Computed values

formula; case; method; remark; energy relative to the polar form [meV per 4-atom cell]
ML GeS (structure type: SnS); at +2% strain along the armchair axis with the other axis held, in a form with no polar shift, on the polar form's lattice; r2SCAN+rVV10; not checked against measurements; 989.48
an SnS-type monolayer of SnSe; at +2% strain along the zigzag axis with the other axis held, in a form with the cell's two metals shifted opposite ways, on the polar form's lattice; r2SCAN+rVV10; not checked against measurements; 64.29
an SnS-type monolayer of SnS; at +1% biaxial strain, in a form with the polar displacement turned along the zigzag axis, on the polar form's lattice; LDA; not checked against measurements; 1.82
ML GeSe (structure type: SnS); ε_biaxial = +1%, nonpolar geometry using the polar state's lattice vectors; HSE06 on r2SCAN+rVV10 geometries; not checked against measurements; 564.92